We ran DFT (r2SCAN) on lutetium molybdate in P-421m, No. 113 and found that its electron mass (in the ab plane) is 2.3 m_e and its electron mass (along c) is 1.7 m_e.

We ran r2SCAN+rVV10 on Ca2RbCs2Cl7 in I4/mmm, No. 139 and found that its nearest neighbours (Ca–Cl) is 2.67 Å, its nearest neighbours (Cs–Cl) is 3.41 Å and its nearest neighbours (Rb–Cl) is 3.70 Å.